| Crystal | Space group | System | Theory | Remark | Result |
|---|---|---|---|---|---|
| SrCu2O3 | Cmmm | temperature: 300 | HSE06 | without scattering by spins | maximum directional lattice thermal conductivity κ_lat at T = 300 K (BTE with HSE06 force constants) 10.95 W/m-K; isotopically pure mean κL at 300 K (HSE06, BTE) 7.87 W/m-K; a-axis lattice thermal conductivity at 300 K (BTE, HSE06) 10.95 W/m-K; lattice thermal conductivity along the b axis at 300 K from the Boltzmann transport equation with HSE06 8.25 W/m-K; κL along c at 300 K (HSE06, phonon BTE) 4.27 W/m-K |
| epsilon-VO(PO₄) | Cc, #9 | (0 1 0) face | r²SCAN | - | γ_surf 0.93 J/m^2 |